## C22H32N6O6 (space group P-1)
r²SCAN+rVV10 results
occupation n_2p per N atom: 3.7
mean energy of the filled nitrogen 2p states measured from the valence band edge: -4.65 eV

## YCr2S4 (space group Imma)
r2SCAN results
occupation n_4d per Y atom: 1.8
occupation n_3d per Cr atom: 4.7
mean energy of the filled chromium 3d states measured from the valence band edge: -2.86 eV
occupation n_3p per S atom: 4.7
mean energy of the filled sulfur 3p states measured from the valence band edge: -4.07 eV

## Ca3Ni2Zn4 (space group C2/m)
r2SCAN results
occupation n_3d per Ni atom: 9.1
Ni 3d-band center vs. E_F (occupied states): -1.54 eV
occupation n_3d per Zn atom: 10
Zn 3d-band center vs. E_F (occupied states): -7.31 eV

## La2PtAl6Si4 (space group R-3m)
r2SCAN results
occupation n_5d per La atom: 2.2
La 5d-band center vs. E_F (occupied states): -2.74 eV
occupation n_4f per La atom: 0.2
La 4f-band center vs. E_F (occupied states): -1.93 eV
occupation n_5d per Pt atom: 9.0
Pt 5d-band center vs. E_F (occupied states): -4.69 eV

## Ca2NiRuGe2 (space group P-4m2)
r2SCAN results
occupation n_4p per Ge atom: 3.4
Ge 4p-band center vs. E_F (occupied states): -3.13 eV

## PuTcF7 (space group P21)
r²SCAN+U results
occupation n_6d per Pu atom: 0.9
mean energy of the filled plutonium 6d states measured from the valence band edge: -6.13 eV
occupation n_5f per Pu atom: 5.1
mean energy of the filled plutonium 5f states measured from the valence band edge: -0.60 eV
occupation n_4d per Tc atom: 4.5
mean energy of the filled technetium 4d states measured from the valence band edge: -4.70 eV

## Rb2NpCl6 (space group Fm-3m)
r²SCAN+U results
occupation n_4p per Rb atom: 6.0
mean energy of the filled rubidium 4p states measured from the valence band edge: -9.35 eV
occupation n_6d per Np atom: 2.2
occupation n_5f per Np atom: 3.8
mean energy of the filled neptunium 5f states measured from the valence band edge: -0.74 eV
occupation n_3p per Cl atom: 5.4

## BaAu2Zn2In (space group P-3m1)
r2SCAN results
occupation n_5s per In atom: 1.6
In 5s-band center vs. E_F (occupied states): -5.60 eV
occupation n_5p per In atom: 2.9
In 5p-band center vs. E_F (occupied states): -3.46 eV

## Li3Pb2US6 (space group C2/m)
r2SCAN results
occupation n_6s per Pb atom: 1.9
mean energy of the filled lead 6s states measured from the valence band edge: -6.57 eV
occupation n_6p per Pb atom: 1.5
occupation n_6d per U atom: 2.7
occupation n_5f per U atom: 2.8
mean energy of the filled uranium 5f states measured from the valence band edge: -0.93 eV

## Sc3Ni2In3 (space group P-62m)
r2SCAN results
occupation n_5p per In atom: 2.4
In 5p-band center vs. E_F (occupied states): -2.71 eV

## La2Nb2Ge2N (space group I4/mmm)
r2SCAN results
occupation n_5d per La atom: 2.1
La 5d-band center vs. E_F (occupied states): -1.99 eV
occupation n_4f per La atom: 0.2
La 4f-band center vs. E_F (occupied states): -1.52 eV
occupation n_4d per Nb atom: 3.8
Nb 4d-band center vs. E_F (occupied states): -2.61 eV

## VCoP2 (space group Pmc21)
r2SCAN results
occupation n_3d per V atom: 4.1
V 3d-band center vs. E_F (occupied states): -2.35 eV
occupation n_3d per Co atom: 8.0
Co 3d-band center vs. E_F (occupied states): -2.38 eV
occupation n_3p per P atom: 3.6
P 3p-band center vs. E_F (occupied states): -4.72 eV